Within DFT-r2SCAN, Mg6Ti2SiC (space group P3m1) is found to have a density of 2.53 g/cm³, an energy above competing phases of 122 meV/atom, a cohesive energy of 3.43 eV/atom and a states at Fermi level of 0.36 per eV per atom. LiCaPdH3 (space group P63/mmc) was studied in DFT-r2SCAN, where its density equals 3.66 g/cm³, its energy above competing phases equals 64 meV/atom and its cohesive energy equals 2.97 eV/atom. Within r2SCAN+rVV10, ZrNCl (space group R-3m, rhombohedral) is found to have a density of 4.50 g/cm³, an energy above competing phases of -194 meV/atom and a cohesive energy of 6.22 eV/atom. TiSnO4 (space group C2/m) was studied in r2SCAN+rVV10, where its density equals 5.10 g/cm³ and its cohesive energy equals 5.88 eV/atom. Within DFT-r2SCAN, Zn2Cu2Y5Ca3 (space group P4/mmm, tetragonal) is found to have a density of 4.20 g/cm³, an energy above competing phases of 61 meV/atom, a cohesive energy of 3.28 eV/atom and a states at Fermi level of 0.64 per eV per atom. Within rev-vdW-DF2, PtThSi (space group I41md, tetragonal) is found to have a density of 11.87 g/cm³, an energy above competing phases of -45 meV/atom and a states at Fermi level of 0.77 per eV per atom. Within DFT-r2SCAN, RhAgS2 (space group P21/m, monoclinic) is found to have a density of 5.90 g/cm³, an energy above competing phases of -28 meV/atom and a cohesive energy of 4.02 eV/atom. SnFeTi (space group F-43m, cubic) was studied in DFT-r2SCAN, where its density equals 6.57 g/cm³, its energy above competing phases equals 138 meV/atom, its cohesive energy equals 4.31 eV/atom and its states at Fermi level equals 0.47 per eV per atom. K2O (space group P-62m, hexagonal) was studied in DFT-r2SCAN, where its density equals 2.68 g/cm³, its energy above competing phases equals 44 meV/atom and its cohesive energy equals 2.64 eV/atom. Experimentally, K2O (Fm-3m) has a cohesive energy of 189.2 kcal/mol (atomization energy per formula unit). Experimentally, K2O (phase not stated) has a density of 2.32 g/cm³ (293 K, cubic). Cs3Rh6Bi2As4 (space group I4/mmm) was studied in DFT-r2SCAN, where its density equals 7.44 g/cm³, its energy above competing phases equals 7 meV/atom, its cohesive energy equals 3.98 eV/atom and its states at Fermi level equals 0.30 per eV per atom. Within DFT-r2SCAN, PbCd(CO3)2 (space group R-3) is found to have a density of 5.59 g/cm³, an energy above competing phases of 16 meV/atom and a cohesive energy of 5.10 eV/atom. Within DFT-r2SCAN, rock-salt AgCl (space group Fm-3m, cubic) is found to have a density of 5.58 g/cm³, an energy above competing phases of -51 meV/atom and a cohesive energy of 2.73 eV/atom. Experimentally, it has a density of 5.56 g/cm³ (face centered cubic) and a cohesive energy of 533.3 kJ/mol, or 2.7636 eV per atom (enthalpy of atomisation at 298 K). KHS (space group P4/nmm, tetragonal) was studied in DFT-r2SCAN, where its density equals 1.78 g/cm³, its energy above competing phases equals 42 meV/atom and its cohesive energy equals 2.92 eV/atom. Experiment gives KHS (rhombohedral, R-3m) a density of 1.69 g/cm³ (directly measured, not from X-rays). Within r2SCAN+rVV10, AuCsP (space group C2/m, monoclinic) is found to have a density of 6.83 g/cm³, an energy above competing phases of 47 meV/atom and a cohesive energy of 3.26 eV/atom. Within optB86b-vdW, ZrHfBI2 (space group P3m1, trigonal) is found to have a density of 7.54 g/cm³ and a states at Fermi level of 0.30 per eV per atom. zinc-blende GaP (space group F-43m) was studied in DFT-r2SCAN, where its density equals 4.13 g/cm³, its energy above competing phases equals -459 meV/atom and its cohesive energy equals 3.64 eV/atom. In experiments on it, the density is 4.138 g/cm³ (cubic, 300 K) and the cohesive energy is 168.8 kcal/mol (sphalerite, heat of atomization from formation and evaporation heats).